Calculated properties

According to HSE06, a Ge atom occupying a Se lattice site (Ge_Se) in 2H-MoSe₂ (each chemical potential set to the energy per atom of the pure element) (remark: not checked against measurements) has an E_form (EF at midgap) of 2.59 eV, a preferred defect charge q with the electron chemical potential at mid-gap of -1 e, an E_f(q = 0, EF = E_VBM) of 2.78 eV, an E_f(q = -1, EF = E_VBM) of 3.29 eV and an E_f(q = -2, EF = E_VBM) of 4.40 eV.